Compound  Symmetry  Method  Result
Ti2PdIn  P4/mmm, no. 123  DFT-r2SCAN  free-carrier plasma energy without interband screening 4.25 eV; lowest of the three principal unscreened plasma energies 3.64 eV; first (lowest) plasmon energy 12.95 eV; localised surface plasmon Q factor (−ε_1/ε_2) for 633 nm light 0.02; solar-weighted absorptance of an optically thick sample 43 %; VLT (10 nm film) 28 %
C12H10MnN2O6  C2/c, no. 15  r2SCAN+rVV10  average volume per atom 9 Å³ per atom
YSc4Mg  P4/mmm, no. 123  DFT-r2SCAN  resistivity × MFP, worst axis 42.5 ×10⁻¹⁶ Ω m²; transport spin polarization 14 %
MgMo2O2(PO4)2  P1, no. 1  r2SCAN+U shifted to the HSE06 gap  refractive index in the long-wavelength limit 2.11; clamped-ion dielectric permittivity ε(∞) 4.44; RI at 589 nm 2.08; optical birefringence (λ → ∞) 0.760; 589 nm birefringence 0.359; direct optical absorption onset E_onset at 1 μm⁻¹ 1.97 eV
RbTmP4O12  P2_1/c, no. 14  DFT-r2SCAN  m_h at 3° to [100] 20 m_e; hole effective mass along the b axis 35 m_e
HfPd5Al4  P4/mmm  DFT-r2SCAN  ω_p 6.13 eV; rms electron group velocity at E_F 7.17 ×10⁵ m/s; ρ_0 × λ 10.1 ×10⁻¹⁶ Ω m²; plasma frequency along the direction where it is lowest 4.17 eV; ħω_p (max) 6.90 eV; resistivity × MFP along the best axis 7.90 ×10⁻¹⁶ Ω m²
GeO2  I-4m2  DFT-r2SCAN  m_h* (ab plane) 10 m_e; m_h* along c 12 m_e
Zr2Mo  C2/m, no. 12  DFT-r2SCAN  average imaginary part of the interband relative permittivity (800–2500 nm) 45
YRhSbO  P4/nmm  DFT-r2SCAN  modulus of elasticity in shear 36.8 GPa; E 97.8 GPa; lateral contraction ratio ν 0.33; density ρ 7.48 g cm⁻³; incompressibility K 89.6 GPa; elastic anisotropy index Aᵁ 1.1
YNi3P2  C2/m  DFT-r2SCAN  single-crystal elastic constant C44 106 GPa; single-crystal elastic constant C55 84.8 GPa; single-crystal elastic constant C66 81.5 GPa; single-crystal elastic constant C15 11.2 GPa; single-crystal elastic constant C25 -2.7 GPa; single-crystal elastic constant C35 -12.7 GPa
La2Zn3Al6  P-62m, no. 189  DFT-r2SCAN  modulus of elasticity in shear 63.9 GPa; E 150 GPa; lateral contraction ratio ν 0.18; density ρ 4.75 g cm⁻³; incompressibility K 77.1 GPa; elastic anisotropy index Aᵁ 0.03
Cu2HfTe2S  C2/m, no. 12  DFT-r2SCAN  mean atoms-in-molecules (AIM) charge on Cu 0.19 e; mean atoms-in-molecules (AIM) charge on Hf 1.92 e; mean atoms-in-molecules (AIM) charge on Te -0.62 e; mean atoms-in-molecules (AIM) charge on S -1.07 e
SrAu7In2Si2  C2/m, no. 12  DFT-r2SCAN  principal EFG component V_zz at the Sr site -2.92 ×10²¹ V/m²; EFG asymmetry parameter η at the Sr site 0.07; magnitude of e²qQ/h at the Sr site 21.5 MHz; frequency of the uppermost Sr NQR line 3.59 MHz; principal EFG component V_zz at the In site -16.3 ×10²¹ V/m²; EFG asymmetry parameter η at the In site 0.06
CaLaAlO4  I4mm  DFT-r2SCAN  ab-plane effective electron mass 0.59 m_e; m_e*[001] 1.0 m_e
KTl2ReCl8  P2/m, no. 10  r2SCAN+rVV10  theoretical band gap in the semiconducting spin channel 1.11 eV
Ra2Pb3O8  C2/m, no. 12  r2SCAN shifted to the HSE06 gap  refractive index in the long-wavelength limit 2.05; clamped-ion dielectric permittivity ε(∞) 4.21; RI at 589 nm 2.15; optical birefringence (λ → ∞) 0.060; 589 nm birefringence 0.063; direct optical absorption onset E_onset at 1 μm⁻¹ 2.78 eV